DFT results

crystal & space group & system & theory & remark & result & experiment \\
\hline
tetragonal AlAgGeS4 & I-4 & uniaxial [001] strain of +2% & vdW-DF-C09 & - & harmonic mean of the directional hole effective masses 1.300 mₑ & - \\
monoclinic SnMoHf2Te6S2 & P2/m & - & LDA & - & magnetic moment 0.1 Bohr magnetons per atom & - \\
orthorhombic ordered Mg0.5Zn0.5SnO2 & Imm2 & - & vdW-DF-cx & - & atomic volume 17 Å³/atom & - \\
InGa2Al3N6 & P3m1 & -0.75% biaxial strain in the (0001) plane & SevenNet-0 (machine-learned potential) & - & E_strained − E_unstrained 1.550 meV/atom; half-trace of the in-plane stress tensor (compression negative) -2.832 GPa & - \\
WCu2Zn & P4/mmm & - & r2SCAN & - & bulk modulus K 184 GPa & - \\
Pb2HfS4 & Pbam & - & mBEEF & doubtful: it includes the strain energy of another functional's geometry & ΔH_f -1.0 eV/atom & - \\
monoclinic Bi3Ga2AlCd3Te3 & Cc & - & PET-MAD-S 1.6 (machine-learned potential) & - & bulk modulus K 40 GPa & - \\
trigonal Al4SnNi7 & P-3m1 & - & SevenNet-l3i5 (machine-learned potential) & without LO-TO splitting & highest phonon wavenumber at q = 0 (without LO–TO splitting) 368 cm^-1 & - \\
KErS2 & P63/mmc & - & PET-OMat-S (machine-learned potential) & - & bulk modulus K 43 GPa & - \\
monoclinic Ti3Se4 & C2/m & pressurized to 4 GPa & PBEsol & - & mean density of states in a window of roughly ±0.2 eV centred on E_F 0.752 states/eV per atom & - \\
Hf2AuAs4 & P-4m2 & - & r2SCAN & - & calculated bandgap energy 0.0 eV & - \\
orthorhombic PdWSi & Pnma & - & LDA & - & mean density of states in a window of roughly ±0.4 eV centred on E_F 0.605 states/eV per atom & - \\
SrTeWO6 & P3 & - & r2SCAN & doubtful: two programs disagree under PBEsol & average distance from each atom to its closest neighbor 1.928 Å & - \\
tetragonal ordered Ca3Sn0.5Si0.5O & P4/mmm & - & SG4 & - & c44 53.20 GPa; Poisson's ratio (Hill) 0.175; polycrystalline longitudinal sound velocity 6.277 km/s; aggregate shear-wave velocity V_S 3.941 km/s; θ_D from elastic constants 467.0 K & - \\
ramsdellite-type titanium(IV) oxide & - & uniaxial [001] strain of -1.2% & HLE17 & - & calculated bandgap energy 2.6 eV & unstrained TiO2 (phase not stated): band gap = 3.2 eV \\
monoclinic C8H4N2S2 & P21/c & - & HSE06+D3 & - & lattice parameter a 3.994 Å; length of lattice vector b 15.95 Å; lattice parameter c 7.201 Å; crystallographic density D_x 1.649 g cm⁻³; average distance from each atom to its closest neighbor 1.263 Å; conventional unit cell angle β 122.4 ° & - \\